| Formula | Case | Functional | Remark | q(EF = E_VBM), Si [e] | q at EF = E_CBM of Si [e] |
|---|---|---|---|---|---|
| interstitial H near the interface of HfO2/SiO2 on Si(110) | 1.2 Å into the Si from interface 1, the upper (110) face of Si against SiO2, bonded to 1 O at charge +1, bonded to 1 Si at charge -1 | HISS | one site in one model; shallow levels aren't counted; its depth differs with its charge | 1 | -1 |